Computed values

Al7GaN8 (Cm), vanadium at the Al position, ordered-alloy cell, site 4b, N coordination number 4, mean interatomic distance to these N atoms 1.89 Å; HSE; r_min(V–N), charge state q = -1: 2.04 angstrom; displacement of V from the lattice site in charge state -1: 0.07 angstrom